First-principles data

Formula & Symmetry & Method & Energy relative to the P$\bar{6}$m2 ordering with 25% unlike pairs [meV/atom] \\
\hline
ordered Ta$_{0.5}$Nb$_{0.5}$N & No. 44 & PET-MAD-S 1.6 (machine-learned potential) & -2.931 \\